| Compound | Symmetry | Functional | Lattice constant a [Å] | Lattice constant c [Å] |
|---|---|---|---|---|
| Sr3IrN3 | P63/m | r²SCAN | 7.685 | 5.297 |